{"formula": "Zr3Ni3Bi4", "sg": "I-43d, cubic", "xc": "DFT-r2SCAN", "Pugh ratio (K/G)": 2.03, "vl [km/s]": 4.22, "S-wave velocity VS [km/s]": 2.30, "Debye sound velocity vD [km/s]": 2.56, "θD [K]": 280, "κL,min [W m-1 K-1]": 0.66}
{"formula": "Pt2CuSn4", "sg": "R-3m, rhombohedral", "xc": "DFT-r2SCAN", "remark": "metallic, and in good metals electrons carry most of the heat", "Pugh ratio (K/G)": 3.06, "vl [km/s]": 3.78, "S-wave velocity VS [km/s]": 1.80, "Debye sound velocity vD [km/s]": 2.03, "θD [K]": 219, "κL,min [W m-1 K-1]": 0.54}
{"formula": "Fe3PtAl4", "sg": "P4/mmm", "xc": "DFT-r2SCAN", "remark": "metallic, and in good metals electrons carry most of the heat", "Pugh ratio (K/G)": 1.57, "vl [km/s]": 5.77, "S-wave velocity VS [km/s]": 3.39, "Debye sound velocity vD [km/s]": 3.75, "θD [K]": 478, "κL,min [W m-1 K-1]": 1.3}
{"formula": "Cs2Li2SiO4", "sg": "P-1", "xc": "DFT-r2SCAN", "Pugh ratio (K/G)": 1.96, "vl [km/s]": 4.13, "S-wave velocity VS [km/s]": 2.28, "Debye sound velocity vD [km/s]": 2.54, "θD [K]": 300, "κL,min [W m-1 K-1]": 0.76}
{"formula": "AgMnIn2Se4", "sg": "Fmm2, orthorhombic", "xc": "r²SCAN+rVV10", "remark": "metallic, and in good metals electrons carry most of the heat", "Pugh ratio (K/G)": 3.60, "vl [km/s]": 3.27, "S-wave velocity VS [km/s]": 1.47, "Debye sound velocity vD [km/s]": 1.66, "θD [K]": 164, "κL,min [W m-1 K-1]": 0.38}
{"formula": "Sr2CuRhO5", "sg": "Cmc2_1, orthorhombic", "xc": "DFT-r2SCAN", "Pugh ratio (K/G)": 2.00, "vl [km/s]": 5.27, "S-wave velocity VS [km/s]": 2.88, "Debye sound velocity vD [km/s]": 3.22, "θD [K]": 408, "κL,min [W m-1 K-1]": 1.1}
{"formula": "WMoCr", "sg": "P3m1, trigonal", "xc": "DFT-r2SCAN", "remark": "metallic, and in good metals electrons carry most of the heat", "Pugh ratio (K/G)": 2.01, "vl [km/s]": 5.90, "S-wave velocity VS [km/s]": 3.23, "Debye sound velocity vD [km/s]": 3.60, "θD [K]": 440, "κL,min [W m-1 K-1]": 1.2}
{"formula": "kröhnkite-type Na2Cd(SO4)2·2H2O", "xc": "DFT-r2SCAN", "Pugh ratio (K/G)": 2.32, "vl [km/s]": 4.60, "S-wave velocity VS [km/s]": 2.41, "Debye sound velocity vD [km/s]": 2.69, "θD [K]": 363, "κL,min [W m-1 K-1]": 1.1}
{"formula": "Mg2CoRhAs2", "sg": "Ibam, orthorhombic", "xc": "DFT-r2SCAN", "remark": "metallic, and in good metals electrons carry most of the heat", "Pugh ratio (K/G)": 1.93, "vl [km/s]": 5.26, "S-wave velocity VS [km/s]": 2.91, "Debye sound velocity vD [km/s]": 3.25, "θD [K]": 382, "κL,min [W m-1 K-1]": 0.96}
{"formula": "C7H12Ag3N3O6S", "sg": "P-1, triclinic", "xc": "r²SCAN+rVV10", "Pugh ratio (K/G)": 3.39, "vl [km/s]": 3.85, "S-wave velocity VS [km/s]": 1.77, "Debye sound velocity vD [km/s]": 2.00, "θD [K]": 278, "κL,min [W m-1 K-1]": 0.90}
{"formula": "C2H10As2N2O4", "sg": "C2/c, monoclinic", "xc": "r²SCAN+rVV10", "Pugh ratio (K/G)": 2.21, "vl [km/s]": 3.66, "S-wave velocity VS [km/s]": 1.95, "Debye sound velocity vD [km/s]": 2.18, "θD [K]": 304, "κL,min [W m-1 K-1]": 0.93}
{"formula": "CaTiF5", "sg": "C2/c, monoclinic", "xc": "r²SCAN+U", "Pugh ratio (K/G)": 2.51, "vl [km/s]": 6.39, "S-wave velocity VS [km/s]": 3.26, "Debye sound velocity vD [km/s]": 3.65, "θD [K]": 441, "κL,min [W m-1 K-1]": 1.2}
{"formula": "Hf3NbO", "sg": "Pm-3m", "xc": "DFT-r2SCAN", "remark": "metallic, and in good metals electrons carry most of the heat", "Pugh ratio (K/G)": 2.02, "vl [km/s]": 4.70, "S-wave velocity VS [km/s]": 2.57, "Debye sound velocity vD [km/s]": 2.87, "θD [K]": 328, "κL,min [W m-1 K-1]": 0.81}
{"formula": "Y2RuSi2", "sg": "C2/m, monoclinic", "xc": "DFT-r2SCAN", "remark": "metallic, and in good metals electrons carry most of the heat", "Pugh ratio (K/G)": 1.64, "vl [km/s]": 5.90, "S-wave velocity VS [km/s]": 3.43, "Debye sound velocity vD [km/s]": 3.80, "θD [K]": 418, "κL,min [W m-1 K-1]": 0.97}
{"formula": "FeZnSb2", "sg": "P-3m1, trigonal", "xc": "DFT-r2SCAN", "remark": "metallic, and in good metals electrons carry most of the heat", "Pugh ratio (K/G)": 2.04, "vl [km/s]": 3.85, "S-wave velocity VS [km/s]": 2.09, "Debye sound velocity vD [km/s]": 2.34, "θD [K]": 253, "κL,min [W m-1 K-1]": 0.59}
{"formula": "BaTiPdAs2", "sg": "I-4m2, tetragonal", "xc": "DFT-r2SCAN", "Pugh ratio (K/G)": 2.25, "vl [km/s]": 4.06, "S-wave velocity VS [km/s]": 2.15, "Debye sound velocity vD [km/s]": 2.40, "θD [K]": 251, "κL,min [W m-1 K-1]": 0.57}
{"formula": "ScWB4", "sg": "Immm, orthorhombic", "xc": "DFT-r2SCAN", "remark": "metallic, and in good metals electrons carry most of the heat", "Pugh ratio (K/G)": 1.17, "vl [km/s]": 8.35, "S-wave velocity VS [km/s]": 5.27, "Debye sound velocity vD [km/s]": 5.80, "θD [K]": 829, "κL,min [W m-1 K-1]": 2.4}
{"formula": "CaTiSeO6", "sg": "P-31c, trigonal", "xc": "DFT-r2SCAN", "Pugh ratio (K/G)": 2.07, "vl [km/s]": 6.96, "S-wave velocity VS [km/s]": 3.77, "Debye sound velocity vD [km/s]": 4.21, "θD [K]": 548, "κL,min [W m-1 K-1]": 1.5}
{"formula": "C14H12F2MgO6", "sg": "P21/c", "xc": "r²SCAN+rVV10", "Pugh ratio (K/G)": 2.47, "vl [km/s]": 4.08, "S-wave velocity VS [km/s]": 2.09, "Debye sound velocity vD [km/s]": 2.34, "θD [K]": 326, "κL,min [W m-1 K-1]": 1.0}
{"formula": "Pd2RuF8", "sg": "C2/m, monoclinic", "xc": "DFT-r2SCAN", "Pugh ratio (K/G)": 2.83, "vl [km/s]": 3.74, "S-wave velocity VS [km/s]": 1.83, "Debye sound velocity vD [km/s]": 2.06, "θD [K]": 259, "κL,min [W m-1 K-1]": 0.74}
{"formula": "RhSeF", "sg": "P3m1, trigonal", "xc": "r²SCAN+rVV10", "Pugh ratio (K/G)": 1.85, "vl [km/s]": 3.83, "S-wave velocity VS [km/s]": 2.15, "Debye sound velocity vD [km/s]": 2.39, "θD [K]": 282, "κL,min [W m-1 K-1]": 0.71}
{"formula": "Ti3O5(SeO3)", "sg": "P1, triclinic", "xc": "DFT-r2SCAN", "Pugh ratio (K/G)": 2.05, "vl [km/s]": 6.11, "S-wave velocity VS [km/s]": 3.32, "Debye sound velocity vD [km/s]": 3.70, "θD [K]": 469, "κL,min [W m-1 K-1]": 1.3}
{"formula": "PdPt2Cu", "sg": "Imma, orthorhombic", "xc": "DFT-r2SCAN", "remark": "metallic, and in good metals electrons carry most of the heat", "Pugh ratio (K/G)": 2.92, "vl [km/s]": 4.50, "S-wave velocity VS [km/s]": 2.18, "Debye sound velocity vD [km/s]": 2.45, "θD [K]": 300, "κL,min [W m-1 K-1]": 0.83}
{"formula": "CuTeF6", "sg": "P-1", "xc": "DFT-r2SCAN", "Pugh ratio (K/G)": 0.99, "vl [km/s]": 2.96, "S-wave velocity VS [km/s]": 1.94, "Debye sound velocity vD [km/s]": 2.13, "θD [K]": 260, "κL,min [W m-1 K-1]": 0.64}